First-principles data

Ni5Pt2 (C2/c)
functional: r²SCAN
abs(m_spin) on Ni (SOC): 0.86 μ_B
abs(m_spin) on Pt (SOC): 0.35 μ_B
net spin magnetic moment including spin–orbit interaction: 4.65 μB per formula unit

VCo2Pt6 (C2/m)
functional: r²SCAN
abs(m_spin) on V (SOC): 1.32 μ_B
abs(m_spin) on Co (SOC): 2.10 μ_B
abs(m_spin) on Pt (SOC): 0.16 μ_B
net spin magnetic moment including spin–orbit interaction: 3.38 μB per formula unit

Ba3MgPt2O9 (P-3m1)
functional: r²SCAN
abs(m_spin) on Pt (SOC): 0.00 μ_B
net spin magnetic moment including spin–orbit interaction: 0.00 μB per formula unit

Tl5Mn3Cl12 (P-62m)
functional: r²SCAN+U+rVV10
abs(m_spin) on Mn (SOC): 4.44 μ_B
net spin magnetic moment including spin–orbit interaction: 14.20 μB per formula unit

Mn2UPuO8 (Cmmm)
functional: r²SCAN+U
abs(m_spin) on Mn (SOC): 3.73 μ_B
abs(m_spin) on U (SOC): 0.20 μ_B
abs(m_spin) on Pu (SOC): 2.66 μ_B
net spin magnetic moment including spin–orbit interaction: 11.85 μB per formula unit

LiCe5Te8 (C2)
functional: r²SCAN+rVV10
abs(m_spin) on Ce (SOC): 1.03 μ_B
net spin magnetic moment including spin–orbit interaction: 0.99 μB per formula unit

Ti4NiBi2 (I4/mcm)
functional: r²SCAN
abs(m_spin) on Ti (SOC): 0.50 μ_B

UAuSb2 (P4/nmm)
functional: r²SCAN
abs(m_spin) on U (SOC): 2.38 μ_B
net spin magnetic moment including spin–orbit interaction: 2.50 μB per formula unit